Formula	Space group	Theory	Formation energy [eV/atom]
HfNi2P2	I4/mmm	PBEsol	-0.87
Nb3Ru6In2Ga	Immm	r2SCAN+SOC	-0.44